DFT results

DFT (r2SCAN) run on wurtzite ZnS containing 8.33 at.% calcium relative to total cations, stress-free, one quasi-random Zn44Ca4S48 cell (remark: not checked against measurements) finished: squared thickness-mode coupling factor k_t² = 2.8 %
hybrid DFT (HSE06) run on Na/In co-substituted wurtzite ZnO with cation-site fractions of 16.7% Na and 16.7% In, stress-free, one quasi-random Zn32Na8In8O48 cell (remark: not checked against measurements) finished: squared thickness-mode coupling factor k_t² = 12.5 %
r2SCAN+rVV10 run on wurtzite-type Al0.67Sc0.33N containing 8.33 at.% substitutional arsenic on an anion basis, stress-free, one quasi-random Al32Sc16N44As4 cell (remark: this method missed its lab check) finished: squared thickness-mode coupling factor k_t² = 8.6 %